Computed values

Li2MnNpS4 (space group P2/m), 237Np Mössbauer spectrum
functional: DFT-r2SCAN
Np isomer shift δ (vs. NpAl$_{2}$): -4 mm/s